Within PBEsol, substitutional Ge on the Al site (Ge_Al) (4-fold site) in Ag2Al2Sr (Cmme, #67) (substituted fraction x = 1/12) is found to have a ΔE_sub of 0.0 eV.

Substitutional In (In_Al) (site 1 of 4) in Al (aluminum) (P31m, #157) (substituted fraction x = 1/54) was studied in LDA (remark: doubtful: it includes the strain energy of another functional's geometry), where its ΔE_sub equals 0.7 eV.

Within r²SCAN+D3(BJ), substitutional Si on the Pd site (Si_Pd) in CsCl-type CuPd (substituted fraction x = 1/16) is found to have a ΔE_sub of -0.7 eV.

Substitutional Ti on the Sc site (Ti_Sc) in GaIn2N5Sc2 (Immm, #71) (substituted fraction x = 1/6) was studied in SevenNet-l3i5 (machine-learned potential), where its ΔE_sub equals 0.8 eV.

Substitutional Sn on the Ga site (Sn_Ga) in C2GaPZr4 (P-6m2, #187) (substituted fraction x = 1/4) was studied in revTPSS (remark: doubtful: it includes the strain energy of another functional's geometry), where its ΔE_sub equals -0.7 eV.

Within PBEsol, Cr substituting for V in Nb7V (I4/mmm) (1 in 4) is found to have a ΔE_sub of 0.2 eV.

Substitutional Cu on the Ag site (Cu_Ag) (5-fold site) in Ag6O8SSi (I41/amd, #141) (substituted fraction x = 1/12) was studied in PBEsol, where its ΔE_sub equals -0.4 eV.

Within PET-OMat-S (machine-learned potential), substitutional Pb on the Sb site (Pb_Sb) in NPtSbSr2 (P4/mmm, #123) (substituted fraction x = 1/6) is found to have a ΔE_sub of 0.8 eV.

Within MACE-MPA-0 (machine-learned potential), Ag substituting for Bi (next to 6 Cu) in AuCu5Sn4Bi2 (P3m1) (1 in 6) is found to have a ΔE_sub of 0.5 eV.

Within r2SCAN, substitutional Br on the S site (Br_S) (3-fold site) in Mo3S4 (R-3, #148) (substituted fraction x = 1/16) is found to have a ΔE_sub of -0.2 eV.

Substitutional Pb on the Ge site (Pb_Ge) in As3Ge3La10 (P-62m, #189) (substituted fraction x = 1/6) was studied in SOGGA (remark: doubtful: it includes the strain energy of another functional's geometry), where its ΔE_sub equals 0.6 eV.

Within PBEsol, substitutional Zr on the Ta site (Zr_Ta) in Ru3Ta4W (I4/mmm, #139) (substituted fraction x = 1/16) is found to have a ΔE_sub of -0.5 eV.